First-principles data

PET-OMat-S (machine-learned potential) run on NiAs-type BiNi in P63/mmc, (10-10) surface, 7.1 Å film finished: surface energy per unit area = 0.74 J/m^2
r2SCAN run on S-MgCuAl2(001), 3.5-Å-thick slab finished: surface energy per unit area = 1.59 J/m^2
revPBE run on AgFeAs in P4/nmm, (001) surface, 18.3 Å film (remark: doubtful: it includes the strain energy of another functional's geometry) finished: surface energy per unit area = 0.55 J/m^2
r2SCAN+rVV10 run on IrCoSi2(001) in P21, #4, 9.2-Å-thick slab (remark: doubtful: it includes the strain energy of another functional's geometry) finished: surface energy per unit area = 1.95 J/m^2
r2SCAN run on simple cubic Ge(001), 10.8-Å-thick slab finished: surface energy per unit area = 0.43 J/m^2 [experimental value: Ge (Fd-3m): surface energy = 1.06 J/m² ({111} implied)]
PET-MAD-S 1.6 (machine-learned potential) run on RbScO2(11-20) in R-3m, #166, 4.8-Å-thick slab finished: surface energy per unit area = 1.11 J/m^2
PET-MAD-S 1.6 (machine-learned potential) run on RbSn3(0001) in P63/mmc, #194, 5.4-Å-thick slab finished: surface energy per unit area = 0.21 J/m^2
PBE run on PtPdSi2(010) in Pmc21, #26, 6.0-Å-thick slab (remark: doubtful: it includes the strain energy of another functional's geometry) finished: surface energy per unit area = 1.90 J/m^2
BLYP run on delta-TiH2 in Fm-3m, (110) surface, 10.8 Å film (remark: doubtful: it includes the strain energy of another functional's geometry) finished: surface energy per unit area = 1.31 J/m^2
rev-vdW-DF2 run on HfZrCN(11-20) in R3m, #160, 6.5-Å-thick slab (remark: doubtful: it includes the strain energy of another functional's geometry) finished: surface energy per unit area = 3.52 J/m^2
MACE-MPA-0 (machine-learned potential) run on Mg2PCl in P-6m2, (11-20) surface, 9.0 Å film finished: surface energy per unit area = 0.29 J/m^2
r2SCAN run on rutile-type WO2(001), 6.7-Å-thick slab (remark: doubtful: it includes the strain energy of another functional's geometry) finished: surface energy per unit area = 1.76 J/m^2
MACE-MPA-0 (machine-learned potential) run on PdNiGe2 in Pmn21, (100) surface, 5.3 Å film finished: surface energy per unit area = 1.15 J/m^2
CHGNet 0.3.0+D3(BJ) (machine-learned potential) run on layered LiCoO2(11-20), 8.5-Å-thick slab finished: surface energy per unit area = 1.28 J/m^2
PBEsol run on In2Ga2AlAs5 in R3m, (11-20) surface, 8.3 Å film finished: surface energy per unit area = 0.58 J/m^2
LDA run on beta-Sn(100), 14.8-Å-thick slab (remark: doubtful: it includes the strain energy of another functional's geometry) finished: surface energy per unit area = 0.61 J/m^2 [experimental value: Sn (I41/amd): mean surface energy = 0.673 J/m² (at melting point, in vacuum, zero creep)]
rev-vdW-DF2 run on LiSc2Ga2(100) in P4/mbm, #127, 13.7-Å-thick slab (remark: doubtful: it includes the strain energy of another functional's geometry) finished: surface energy per unit area = 1.52 J/m^2
LDA run on Hf2CN in P4/mmm, (110) surface, 9.1 Å film (remark: doubtful: it includes the strain energy of another functional's geometry) finished: surface energy per unit area = 1.90 J/m^2
PW91 run on rutile SnO2(001), 8.0-Å-thick slab (remark: doubtful: it includes the strain energy of another functional's geometry) finished: surface energy per unit area = 1.87 J/m^2
MACE-MPA-0 (machine-learned potential) run on InTe(10-10) in P63/mmc, #194, 3.7-Å-thick slab finished: surface energy per unit area = 0.21 J/m^2
PBEsol run on Al(001), 10.0-Å-thick slab finished: surface energy per unit area = 1.13 J/m^2 [experimental value: Al (Fm-3m): mean surface energy = 0.98 J/m² (solid-vapor surface)]
LDA run on AgCoO2(11-20) in R-3m, #166, 7.1-Å-thick slab (remark: doubtful: it includes the strain energy of another functional's geometry) finished: surface energy per unit area = 1.82 J/m^2
WC run on dhcp Co(0001) in P63/mmc, #194, 6.0-Å-thick slab (remark: doubtful: it includes the strain energy of another functional's geometry) finished: surface energy per unit area = 2.51 J/m^2 [experimental value: Co (phase not stated): mean surface energy = 2.282 J/m² (high temperature, printed temperature unit doubtful)]
PET-MAD-S 1.6+D3(BJ) (machine-learned potential) run on BaSrBi in Imm2, (100) surface, 7.7 Å film finished: surface energy per unit area = 0.54 J/m^2
r2SCAN run on Li3SbO4(100) in I4/mmm, #139, 10.4-Å-thick slab finished: surface energy per unit area = 0.73 J/m^2
PET-MAD-S 1.6 (machine-learned potential) run on ZnGePAs(11-20) in R3m, #160, 3.9-Å-thick slab finished: surface energy per unit area = 0.61 J/m^2
PBE run on Ni2CuAl3 in Cmmm, (010) surface, 12.3 Å film (remark: doubtful: it includes the strain energy of another functional's geometry) finished: surface energy per unit area = 1.44 J/m^2
LDA run on Li2VMoO4(010) in C2/m, #12, 4.1-Å-thick slab (remark: doubtful: it includes the strain energy of another functional's geometry) finished: surface energy per unit area = 2.03 J/m^2
AM05 run on ordered Ge0.5Si0.5C(11-20) in R3m, #160, 9.5-Å-thick slab (remark: doubtful: it includes the strain energy of another functional's geometry) finished: surface energy per unit area = 2.09 J/m^2
r2SCAN run on PdNiSi(10-10) in P-62m, #189, 15.9-Å-thick slab (remark: doubtful: it includes the strain energy of another functional's geometry) finished: surface energy per unit area = 1.89 J/m^2
LDA run on ZrVNi4(100) in C2/m, #12, 15.5-Å-thick slab (remark: doubtful: it includes the strain energy of another functional's geometry) finished: surface energy per unit area = 2.66 J/m^2
SevenNet-l3i5 (machine-learned potential) run on monoclinic GaAlO3(100), 5.9-Å-thick slab finished: surface energy per unit area = 0.61 J/m^2